With r²SCAN+rVV10 on rescaled PBEsol geometries, we obtain for (0001) cleavage through a layer of substitutional Pd on Co sites in Co (space group P6₃/mmc) (palladium sheet concentration 4.78/nm², equivalent to 1 in every 4 primitive planar cells, neutral supercell, split at an interlayer distance of 1.98 Å) (remark: the same calculation in PBEsol missed its lab check) a segregation energy per Pd atom from the bulk to the relaxed fracture surface (negative for an embrittler) of -0.62 eV and a relative change in relaxed work of separation with respect to the pure crystal of -9.2 %.